Calculated properties

| Compound | Space group | Method | Critical temperature within the anisotropic Migdal–Eliashberg formalism [K] |
|---|---|---|---|
| CaBiTe2 | P4/mmm | anisotropic Eliashberg theory in PBEsol | 3.3 |
| Hg3In | Pm-3m | anisotropic Eliashberg theory in PBEsol | 2.4 |